DFT results

HSEsol gives SnIn16Se8S15 (#8) a formation energy per atom of -0.6 eV per atom.

r2SCAN predicts that Sn10Cd11Li18S38 (#1) has a formation energy per atom of -1.0 eV per atom.

r2SCAN gives ZrSi (#141) a formation energy per atom of -1.0 eV per atom. Experiment gives ZrSi (phase not stated) a formation enthalpy of -35.4 kcal/mol (298 K).

r2SCAN gives Mg6Sn7O20 (P-1) a formation energy per atom of -2.2 eV per atom.

r2SCAN gives InPt8Ti7Si8 (#216) a formation energy per atom of -0.9 eV per atom.

r²SCAN+rVV10 gives Ge15Si8 (#223) a formation energy per atom of 0.1 eV per atom.

r²SCAN+rVV10 predicts that GaAlGeO5 (P-1) has a formation energy per atom of -2.4 eV per atom.

r2SCAN gives Heusler GaVRu2 a formation energy per atom of -0.6 eV per atom.

r2SCAN predicts that Cu11Bi10Sb2S23 (#6) has a formation energy per atom of -0.3 eV per atom.

r²SCAN+rVV10 predicts that PbGe5O12 (#162) has a formation energy per atom of -1.7 eV per atom.

HSE06+D3 predicts that SiSe (#14) has a formation energy per atom of -0.3 eV per atom.

r2SCAN predicts that Ba7SnV16O64Se8 (#6) has a formation energy per atom of -2.3 eV per atom.